| compound | space group | method | heat of formation [eV atom⁻¹] |
|---|---|---|---|
| Co5CuAl6 | Cmmm | DFT-PBEsol | -0.54 |
| Sc2RuCo | P4/mmm | DFT-PBEsol | -0.44 |